tetragonal FeNi$_4$Pd$_2$Pt (space group P4mm) was studied in DFT (PBEsol), where its density of states within about 0.2 eV of the Fermi energy equals 1.243 states/eV per atom, its spin polarization near E$_F$ equals -59.83 % and its largest on-site spin moment equals 2.970 μ_B.
cubic AlPd (space group Pm$\bar{3}$m) (on the lattice of PdCu) was studied in r2SCAN meta-GGA, where its density of states within about 0.2 eV of the Fermi energy equals 0.287 states/eV per atom, its mean carrier speed at the Fermi energy equals 10.57 10⁵ m/s, its G$_{VRH}$ equals 75.04 GPa, its Young's modulus E in the Hill approximation equals 203.3 GPa, its second-order elastic constant C$_{11}$ equals 283.5 GPa and its second-order elastic constant C$_{12}$ equals 208.7 GPa.
Within MS2, cubic RuSi$_2$ (space group Fm$\bar{3}$m) (on the lattice of NiSi2) is found to have a density of states within about 0.2 eV of the Fermi energy of 0.607 states/eV per atom and a mean carrier speed at the Fermi energy of 6.538 10⁵ m/s.
Within LAK, orthorhombic Pb$_2$TiZr (space group Pmma) (+3% uniaxial strain along [100], other dimensions held) is found to have a density of states within about 0.2 eV of the Fermi energy of 0.401 states/eV per atom.
Within LAK, monoclinic GeSi$_3$Ti$_3$Zr (space group Pm) is found to have a density of states within about 0.2 eV of the Fermi energy of 0.262 states/eV per atom.
Within DFT-LDA, tetragonal NaOTl (space group P4/nmm) is found to have a density of states within about 0.2 eV of the Fermi energy of 0.315 states/eV per atom.
TaNb3As2N2 (space group Pmm2) was studied in DFT (PBEsol), where its density of states within about 0.2 eV of the Fermi energy equals 0.211 states/eV per atom.
Within r2SCAN meta-GGA, a 2D sheet of Bi$_2$NiTe$_4$ is found to have a density of states within about 0.2 eV of the Fermi energy of 0.836 states/eV per atom.
Measurements on unstrained SrCoO3 (cubic perovskite, Pm-3m) find an ordered moment of 2.1 μB (polycrystal, for Co, electrochemical synthesis). Within DFT (PBE), SrCoO3 (space group Pm-3m) (on the lattice of SrSnO3) is found to have a density of states within about 0.2 eV of the Fermi energy of 0.841 states/eV per atom, a spin polarization near E$_F$ of -68.53 % and a largest on-site spin moment of 2.345 μ_B.
Within DFT (PBE), hexagonal Fe$_2$SeTe (space group P$\bar{6}$m2) is found to have a density of states within about 0.2 eV of the Fermi energy of 0.971 states/eV per atom, a spin polarization near E$_F$ of -22.19 % and a largest on-site spin moment of 1.653 μ_B.
Au2Cu2In3Sn (space group Pmm2) was studied in r2SCAN meta-GGA, where its density of states within about 0.2 eV of the Fermi energy equals 0.304 states/eV per atom.
rhombohedral SSeZn$_2$ (space group R$\bar{3}$m) was studied in DFT (PBEsol), where its density of states within about 0.2 eV of the Fermi energy equals 0.261 states/eV per atom, its mean carrier speed at the Fermi energy equals 3.928 10⁵ m/s, its G$_{VRH}$ equals 43.07 GPa, its Young's modulus E in the Hill approximation equals 111.5 GPa, its second-order elastic constant C$_{11}$ equals 145.5 GPa and its second-order elastic constant C$_{12}$ equals 66.31 GPa.
cubic Cd$_2$Hf (space group Fd$\bar{3}$m) was studied in AM05, where its density of states within about 0.2 eV of the Fermi energy equals 1.223 states/eV per atom.
monoclinic InSb$_3$Te$_6$ (space group Cm) (+1.8% shear strain between [001] and [010]) was studied in PBE+D3(BJ), where its density of states within about 0.2 eV of the Fermi energy equals 0.102 states/eV per atom, its total energy per atom referenced to zero strain equals 0.652 meV per atom and its shear stress τ equals 0.371 GPa.
hexagonal HfN$_2$Zr (space group P$\bar{6}$m2) was studied in DFT (PBEsol), where its density of states within about 0.2 eV of the Fermi energy equals 0.258 states/eV per atom, its G$_{VRH}$ equals 165.0 GPa, its Young's modulus E in the Hill approximation equals 412.6 GPa, its second-order elastic constant C$_{11}$ equals 529.5 GPa, its second-order elastic constant C$_{12}$ equals 153.3 GPa and its second-order elastic constant C$_{13}$ equals 136.7 GPa.
Within DFT (PBEsol), Sn2GeSi (space group Pmm2) (remark: doubtful) is found to have a density of states within about 0.2 eV of the Fermi energy of 0.059 states/eV per atom.